Simulation summary

## C12H32N2O20P4Sn6 in P-1
r²SCAN + SOC results
r2SCAN gap with SOC: 3.92 eV

## FrPbSb in C2/m
r²SCAN+rVV10 results
small-sphere absorption in water over the 400–700 nm range: 8.0 μm²/μm³
small-sphere absorption in water over the 700–1350 nm range: 2.9 μm²/μm³

## K₂TiBr₄F₂ in C2/m
r²SCAN+rVV10 results
formation energy from the elements: -2.26 eV/atom

## CaRh2In9 in P6/mmm
DFT (r2SCAN) results
ε1 at 633 nm: -9.2
Im(ε) at 633 nm: 32

## C16H40CuN14 in I4/m
r²SCAN+rVV10 results
spacing between the uppermost valence band and the next one of like spin: 0.75 eV
absolute energy difference between the majority- and minority-spin VBMs: 0.62 eV

## Ba₂ZnTe₂F₂ in P4̄m2
r²SCAN+rVV10 results
bulk/shear modulus ratio: 1.88
longitudinal sound velocity vL: 3.74 km/s
transverse speed of sound: 2.08 km/s
average sound velocity: 2.32 km/s
θD: 232 K
minimum lattice contribution to the thermal conductivity: 0.50 W m⁻¹ K⁻¹

## huntite-type TbCr₃(BO₃)₄
hybrid DFT (HSE06) results
remark: 4f levels left out
calculated smallest valence-to-conduction band separation at the same k-point: 4.89 eV

## LiBa₅GaN₃F₅ in Pnma
DFT (r2SCAN) results
mean atoms-in-molecules (AIM) basin volume for Li: 3.0 Å³
mean atoms-in-molecules (AIM) basin volume for Ba: 24.4 Å³
mean atoms-in-molecules (AIM) basin volume for Ga: 15.7 Å³
mean atoms-in-molecules (AIM) basin volume for N: 18.6 Å³
mean atoms-in-molecules (AIM) basin volume for F: 14.2 Å³

## ThPu₂Se₃ in C2/m
r²SCAN+rVV10 results
Se 4p orbital occupancy per atom: 4.2
occupied Se 4p band center relative to the Fermi level: -4.63 eV

## Sr2CaCu2O4Cl2 in I4/mmm
DFT (r2SCAN) results
electron density-of-states effective mass: 3.0 m0
effective conduction band density of states (300 K): 1.3e+20 per cm³
energy difference from the first conduction band to the next with the same spin: 0.00 eV
valence-band hole effective mass: 0.52 m0
hole DOS effective mass: 3.0 m0
Nv at room temperature: 1.3e+20 per cm³

## ScH₂Cl in R3̄m
r²SCAN+rVV10 results
conduction-band effective mass: 1.20 m0

## FePd₆Cu₂ in C2/m
hybrid DFT (HSE06) results
calculated E_gap: 0.00 eV

## RbPuMo₂O₈ in P3̄m1
hybrid DFT (HSE06) results
calculated E_gap: 2.55 eV

## Pt2CuSn in P4/mmm, 119Sn Mössbauer spectrum
DFT (r2SCAN) results
isomer shift (IS) at the Sn site relative to CaSnO₃ or SnO₂: 1.34 mm/s
ΔEQ(Sn): 0.42 mm/s
electric field gradient Vzz at Sn: -5.02 ×10²¹ V/m²
Sn quadrupolar asymmetry parameter ηQ: 0.00

## Sc₃Cu in Pnma
DFT (r2SCAN) results
unscreened intraband plasma energy: 1.28 eV
minimum unscreened ħω_p over polarizations: 1.13 eV
lowest-energy plasmon: 12.91 eV
quasi-static Q_LSPR (−ε1/ε2) at 633 nm: 0.11
total solar absorptance of an opaque surface: 45 %
daylight transmittance of a 10 nm film: 26 %

## Nb₂Te in C2/m
hybrid DFT (HSE06) results
calculated E_gap: 0.00 eV